Au₂BaGa₂ in I4/mmm, No. 139; DFT-HSE06; density of states N(E) averaged over approximately E_F ± 0.2 eV: 0.460 states/eV per atom